Simulation summary

RPBE ΔSCF on r²SCAN+rVV10 geometries gives an F atom (bonded to Mo, and to Si of the surface; one of 3 alike) of intact adsorbed MoF6 on Si-terminated bare CoSi2(111) surface (outermost trilayer Si-Co-Si) (adsorbed at an areal density of 0.91/nm²) (remark: not checked against measurements; partly dissociated, with a bond stretched by over 18%; at best metastable, as a reacted form is lower) a F 1s BE shift (after adding the work function of the surface without adsorbates, reference: F attached to Mo in MoF6 vapor) of -2.21 eV.